Simulation summary

Formula  Symmetry  System  Method  Remark  Result
Mo2AsTe4  R-3m  temperature: 300  Boltzmann equation in r2SCAN+rVV10  -  mean lattice thermal conductivity in r2SCAN with dispersion forces at 300 K 18.9 W/(m K); mean width of the phonons, as a share of their frequency, at 300 K by the Boltzmann equation in r2SCAN 0.40 %; share of the lattice thermal conductivity that is tunnelling between modes at 300 K by the Boltzmann equation in r2SCAN 0.61 %
BTaW2  Cmcm  -  r2SCAN, harmonic  -  top of the phonon spectrum by r2SCAN 625 cm⁻¹; lowest phonon among the waves that double the cell (negative if imaginary) by r2SCAN 14 cm⁻¹; ratio of the lowest phonon gap's upper edge to its lower by r2SCAN (1 if there is no gap) 1.87
GeHfO8Zr2  I-42m  temperature: 300  Boltzmann equation in PET-MAD, on a structure that the potential relaxed and DFT didn't  -  mean lattice thermal conductivity at 300 K by the Boltzmann equation in a learned potential 4.69 W/(m K); lattice thermal conductivity in its best direction at 300 K by the Boltzmann equation in a learned potential 5.02 W/(m K); lattice thermal conductivity in its worst direction at 300 K by the Boltzmann equation in a learned potential 4.03 W/(m K); ratio of the best direction's lattice thermal conductivity to the worst's at 300 K by the Boltzmann equation in a learned potential 1.25; mean lattice thermal conductivity with one isotope of each element at 300 K by the Boltzmann equation in a learned potential 4.72 W/(m K); mean width of the phonons, as a share of their frequency, at 300 K by the Boltzmann equation in a learned potential 2.17 %
silver niobium oxide (AgNbO3)  C2/m  -  r²SCAN  -  energy of formation -2.10 eV per atom
AlCo2Fe3  P-3m1  -  r²SCAN  -  largest atomic moment 2.88 μB; magnetisation 1.80 T; size of the spin polarisation at Fermi level 17 %; lead of parallel spins over the best other order 108 meV per magnetic atom
CdO11V4  C2/m  -  HSE  -  theoretical least direct gap 3.24 eV
GeTa8TeO25  I-4  (101) surface  r²SCAN  may be polar  surface energy 1.17 J/m²
KPt2S3  R-3m  -  HSE06 with spin-orbit coupling where it matters, at 300 K  -  density-of-states mass of the electrons in HSE06 1.14 mₑ
Ba16GeO17  P1  -  HSE  -  theoretical band gap 2.45 eV
MoO3  Ama2  carriers: holes  PBEsol, with HSE06's band energies  -  hole mobility from full matrix elements, along the best axis 13 cm²/(V s); weighted hole mobility, the mobility times the density-of-states mass to the power 3/2 80 cm²/(V s); momentum relaxation time of holes 7 fs; size of the Seebeck coefficient with 10¹⁸ holes per cm³, by that model 640 μV/K; holes' density-of-states mass on HSE06's bands 4.85 mₑ
GaAlH4SeSBrCl5  P1  -  r2SCAN+rVV10  -  energy of formation -0.95 eV per atom
Co4LuZr  F-43m  -  r²SCAN  -  density 9.79 g/cm³; cohesive energy 5.02 eV/atom; states at Fermi level 0.782 per eV per atom
Sc2SiTc3  P63/mmc  -  r²SCAN  -  energy of formation -0.52 eV per atom
Ti7TaN8  Fm-3m  -  r²SCAN  -  theoretical band gap 0.00 eV
wurtzite aluminium phosphide  P63mc  -  r2SCAN+rVV10  -  volume 20.5 Å³ per atom
GaInMoO6  P321  -  HSE  -  theoretical least direct gap 3.39 eV
Ba3P  P-31m  -  r2SCAN+rVV10, from the Fermi surface  -  mean plasma frequency 1.93 eV
InSbTe  P-3m1  -  r2SCAN+rVV10  -  volume 29.7 Å³ per atom
B2BeSc  P-3m1  spin-orbit: if heavy  linear response in r2SCAN  -  electron-phonon coupling λ 0.52
germanium monoselenide (GeSe)  P3m1  -  HSE  -  least vertical distance from the electrons' band to the next, near its edge, in HSE06, up to 5 eV 2.71 eV; limited density-of-states mass of the electrons in HSE06 0.74 mₑ
SnTe3Zr  Pnma  -  phonons at Γ and the response to a field (r2SCAN+rVV10)  -  static permittivity, as AMSET was given it 29.0; polar phonon's effective energy 14 meV
BiInSe4Tl2  R-3m  -  HSE  -  theoretical band gap 0.68 eV
PbSe2Sr  I41/amd  -  HSE  -  theoretical band gap 2.01 eV
BePtO3  R-3c  temperature: 300  Boltzmann equation in r2SCAN  -  mean lattice thermal conductivity at 300 K by the Boltzmann equation in r2SCAN 25.10 W/(m K); lattice thermal conductivity in r2SCAN at 300 K in the worst direction 23.0 W/(m K); ratio of the best direction's lattice thermal conductivity to the worst's at 300 K by the Boltzmann equation in r2SCAN 1.27; mean width of the phonons, as a share of their frequency, at 300 K by the Boltzmann equation in r2SCAN 1.11 %; share of the lattice thermal conductivity that is tunnelling between modes at 300 K by the Boltzmann equation in r2SCAN 1.48 %